DFT results

Compound	System	Method	Remark	F 1s XPS chemical shift referenced to the F atom bonded to B in the free BF₃ molecule [eV]	ΔBE_initial(F 1s) vs. F bonded to B in BF₃(g) [eV]	Final-state effect on the F 1s core-electron binding energy shift from F bonded to B in gaseous BF₃ [eV]
aminated (001) surface of monoclinic HfO₂ with 3.8 bridging NH₂ and 3.8 bridging OH groups per nm²	F atom (bonded to B, and to Hf of the surface) of intact adsorbed BF3, coverage 0.95 per nm²	r2SCAN ΔSCF on r2SCAN+rVV10 geometries	not checked against measurements; the surface is metastable, as it has a lower form	-4.35	-2.02	-2.33